Compound & Case & Method & Remark & Result \\
\hline
hydroxylated (101) face of α-cristobalite SiO$_2$ with 4.9 OH nm⁻² present as single silanols & band of the Si-O stretch of OH bonded to Si (mixed with the motion of the slab's own bonds; the lower in wavenumber of 2 such; one mode per cell) at the reacting site before the step O-HfI3* + H2O → O-HfI2(OH)* + HI (earlier: HfI4 binds at O-H and loses I as HI), computational cell 1.6 nm² in area & r2SCAN+rVV10 & not checked against measurements & out-of-plane IR intensity per cell 18 km/mol \\
monoclinic hafnium oxide & La$_\text{Hf}$-Zr$_\text{Hf}$ associate, charge +2, spin 3/2, about C1 symmetry, nucleus: O with 1 O at 2.10 Å and 4 Hf at 2.20 to 2.45 Å, 8.04 Å from the atom with the most spin & r2SCAN on HSE06 geometries & - & ¹⁷O nuclear quadrupole coupling e²Qq/h -6.48 MHz; spin density integrated over the atom's Voronoi cell 0.420 electrons \\